{"formula": "Al2SiTe", "sg": "I-42d", "xc": "r2SCAN+rVV10", "static relative permittivity εr screening a point charge": 11.9}
{"formula": "In2BaTe2Se2", "sg": "F222", "xc": "r2SCAN+rVV10", "static relative permittivity εr screening a point charge": 11.5}